[DFT (PBEsol)] Zr₄CoPt₃Ge₄ (space group Pm): R at 589 nm = 50.91 %, 589 nm refractive index = 3.849, extinction coefficient k at 589 nm = 2.802, 193 nm refractive index = 1.967, extinction coefficient k at 193 nm = 2.296
[TM] TaCo₂Al₅ (space group I4/mmm), at a pressure of 6 GPa: R at 589 nm = 56.09 %, 589 nm refractive index = 3.830, extinction coefficient k at 589 nm = 3.400, 193 nm refractive index = 1.739, extinction coefficient k at 193 nm = 2.683